First-principles data

PBEsol gives rhombohedral diindium trioxide (+3% biaxial strain in the (0001) plane) a mean in-plane stress, positive in tension of 8.758 GPa.
LDA predicts that SnGeSi2O8 (space group Amm2, no. 38) (remark: doubtful: it includes the strain energy of another functional's geometry) has an energy relative to the Pmmm order of -7.425 meV/atom.